Compound	Symmetry	Case	Functional	Remark	Result
cubic GaMn₆N₂Zn	Fm-3m	-	r²SCAN	-	density of states within about 0.2 eV of the Fermi level 0.694 states/eV per atom; spin polarisation near the Fermi level -23.12 %; largest spin moment on one atom 2.865 μB
ordered W₀.₅Mo₀.₅O₃	-	two-dimensional (2D) nanosheet, +1% uniaxial strain along the shortest lattice vector	rev-vdW-DF2	doubtful	ionization potential 8.17 eV